With r²SCAN, we obtain for Nb3Ge (space group P42/n, tetragonal) a ΔE_f of -0.4 eV atom⁻¹. Calculations on the (10-12) surface of Sr2CaTi3Pd6Sb6 (space group P3m1) with r²SCAN yield an E_surf of 1.1 J/m2. With r²SCAN+rVV10, we obtain for Y3N2 (space group R-3m, rhombohedral) a ΔE_f of -1.6 eV atom⁻¹. With PBEsol, we obtain for Be3BN (space group R-3m, rhombohedral) a D_calc of 2.29 g/cc, an energy relative to competing phases of 324 meV per atom and a N(E_F) of 0.06 per eV per atom. With r²SCAN+rVV10, we obtain for LiGa6Si (space group Cmc21, orthorhombic) a mean atomic volume of 20 Å³ per atom. With r²SCAN, we obtain for AcNbO4 (space group P21/c) a ΔE_f of -3.4 eV atom⁻¹. With r²SCAN, we obtain for the (101) face of Mg2SnAs2Se (space group I-4m2, tetragonal) an E_surf of 0.7 J/m2. Calculations on RaAs2O6 (space group C2) with r²SCAN+rVV10 yield a mean atomic volume of 15 Å³ per atom.